We ran DFT-r2SCAN on face-centered cubic Pr and found that its electrons outside the atoms per formula unit is 0.03.
We ran DFT-r2SCAN on Y6BiS4 (space group Cmcm) and found that its electrons outside the atoms per formula unit is 0.22.
When LaY9In2 (space group P4/mmm) is calculated with DFT-r2SCAN, the electrons outside the atoms per formula unit is 0.28.
When Fe6La12Sb (space group #204) is calculated with DFT-r2SCAN, the electrons outside the atoms per formula unit is 0.36.